Computed values

Within r²SCAN, tetragonal Pd9Au2In [#123] is found to have a resistivity times mean free path along worst axis of 10.8 ×10⁻¹⁶ Ω m².

monoclinic CaMgCd4 [#12] was studied in r²SCAN, where its nearest neighbours (Cd–Cd) equals 2.82 Å, its nearest neighbours (Mg–Cd) equals 3.24 Å and its nearest neighbours (Ca–Cd) equals 3.37 Å.